Simulation summary

- tetragonal Fe2Sn3 (space group P-4c2): r2SCAN first-neighbor distance r(Fe–Sn) 2.58 Å
- tetragonal Mg2Y3 (space group P4/mmm): r2SCAN first-neighbor distance r(Y–Mg) 3.30 Å, nearest-neighbour Y–Y distance 3.55 Å
- Rb3CaCe2S6 (space group C2/m): r²SCAN+rVV10 first-neighbor distance r(Ce–S) 2.80 Å, first-neighbor distance r(Ca–S) 2.87 Å, first-neighbor distance r(Rb–S) 3.29 Å
- orthorhombic Al5Ru6Zn (space group Immm): r2SCAN first-neighbor distance r(Ru–Al) 2.58 Å, first-neighbor distance r(Ru–Zn) 2.58 Å
- hexagonal La3N (space group P63/mcm): r²SCAN+rVV10 first-neighbor distance r(La–N) 2.55 Å
- Mg2CdSb2 (space group P3m1): r²SCAN+rVV10 first-neighbor distance r(Mg–Sb) 2.85 Å, first-neighbor distance r(Cd–Sb) 2.86 Å
- monoclinic GaMoTi3 (space group C2/m): r2SCAN first-neighbor distance r(Ti–Mo) 2.62 Å, first-neighbor distance r(Ti–Ga) 2.73 Å
- tetragonal Ge2MnSc2 (space group P4/mbm): r2SCAN nearest-neighbour Ge–Ge distance 2.55 Å, first-neighbor distance r(Mn–Ge) 2.61 Å, first-neighbor distance r(Sc–Ge) 2.73 Å